Computed values

Crystal & Space group & Case & Theory & Result \\
\hline
Nb3Ru4Al & R-3m & cell parameters taken from Nb3Ru4In & PET-MAD-S 1.6 (machine-learned potential) & bulk elastic modulus 171 GPa \\
AuAg2Sn4 & C2/m & - & PET-OMAD-S (machine-learned potential) & E_f -0.09 eV per atom \\
MnAgCu2 & R-3m & - & PBEsol+DMFT & largest long-lived d-shell local moment in the paramagnetic state 3.687 Bohr magnetons; maximum equal-time d-shell moment 3.786 Bohr magnetons \\
TbAuCu4 & F-43m & - & HSE06 hybrid DFT & density of states within about 0.2 eV of the Fermi energy 0.702 states/eV per atom; DOS spin polarization near EF -62.22 % \\